Computed values

Formula  System  Functional  Remark  Distance from the F atom to its nearest neighbour, Nb (charge +3) [Å]  Distance from the F atom to its nearest neighbour, Li (charge +2) [Å]  Distance from the F atom to its nearest neighbour, Li (charge +1) [Å]
ferroelectric NbLiO3  interstitial F atom  r2SCAN  the guest may have taken a host atom's site; this charge state isn't settled  2.10  2.09  2.05